Simulation summary

compound & system & functional & remark & initial-state B 1s binding-energy shift from the perfect crystal (one atom 1.3 Å from the defect's centre) [eV] & initial-state B 1s binding-energy shift from the perfect crystal (mean over 2 atoms 2.3 Å from the defect's centre) [eV] & initial-state B 1s binding-energy shift from the perfect crystal (mean over 2 atoms 2.5 Å from the defect's centre) [eV] & initial-state B 1s binding-energy shift from the perfect crystal (mean over 2 atoms 2.8 Å from the defect's centre) [eV] & initial-state B 1s binding-energy shift from the perfect crystal (mean over 2 atoms 3.6 Å from the defect's centre) [eV] \\
\hline
hexagonal boron nitride & complex formed by a B-on-N antisite and Mg at the B position, at the measured lattice, charge +3 & r2SCAN & such values missed their lab check, which had only other elements & 5.04 & 3.29 & 2.89 & 2.73 & 2.94 \\